Simulation summary

orthorhombic YRhGa4 [Pmma, No. 51] by r2SCAN → interband contribution to ε2 at 0.5 eV 18, interband contribution to ε2 at 0.75 eV 20, interband contribution to ε2 at 1 eV 26, interband contribution to ε2 at 1.25 eV 33, interband contribution to ε2 at 1.5 eV 37, interband contribution to ε2 at 2 eV 33
NaGeCl3 [P21/c] by r2SCAN+rVV10 shifted to the HSE06 gap → direct-transition absorption onset at α = 1 × 10⁴ cm⁻¹ 4.40 eV, calculated E_onset − Eg 0.10 eV, direct-transition absorption onset at α = 10 × 10⁴ cm⁻¹ 4.42 eV, α at 589 nm (direct transitions only) 0.00 per μm, limiting efficiency of a 0.5-micrometre-thick solar cell based on the direct absorption spectrum 0.0 %
orthorhombic Ho2CrS4 [Pca21, No. 29] by r2SCAN shifted to the HSE06 gap → refractive index at 589 nm for light polarized along a 3.64, refractive index nb at 589 nm 2.09, n (E ∥ c, λ = 589 nm) 2.72
triclinic C14H11NO4S [P-1, No. 2] by r2SCAN+rVV10 → me* 8.30 m₀
orthorhombic K2ZrSe3 [Cmcm, No. 63] by r2SCAN+rVV10 → ΔEf -1.56 eV/atom
cubic La5Ru3In2 [I213, No. 199] by r2SCAN → real part ε1 of the complex permittivity for 633 nm light 6.3, absorptive part ε2 of the complex permittivity for 633 nm light 25
cubic Co21In2B6 [Fm-3m, No. 225] by r2SCAN → n(B 2p) per atom summed over filled states 2.9, occupied B 2p band center relative to the Fermi level -4.63 eV
tetragonal La2NiCuBi4 [P-4m2, No. 115] by r2SCAN+rVV10 → n(La 5d) per atom summed over filled states 2.3, n(La 4f) per atom summed over filled states 0.2, occupied La 4f band center relative to the Fermi level -1.50 eV, n(Ni 3d) per atom summed over filled states 9.0, occupied Ni 3d band center relative to the Fermi level -1.37 eV, n(Cu 3d) per atom summed over filled states 9.7
monoclinic K2Co(SeO3)2 [C2/m, No. 12] by r2SCAN+U shifted to the HSE06 gap → long-wavelength refractive index 1.79, electronic dielectric constant 3.21, refractive index at a wavelength of 589 nm 1.82, long-wavelength birefringence 0.166, birefringence at 589 nm 0.180, Abbe value 41
monoclinic Ca2PtAg [P21/m, No. 11] by r2SCAN → ⟨q_Bader⟩(Ca) 1.37 e, ⟨q_Bader⟩(Pt) -1.79 e, ⟨q_Bader⟩(Ag) -0.95 e
AcMg4In2 [R-3m] by r2SCAN → resistivity–mean free path product along the worst axis 25.8 ×10⁻¹⁶ Ω m²
RhSi2 [Cmce] by r2SCAN → C44 61.4 GPa, C55 95.5 GPa, C66 94.4 GPa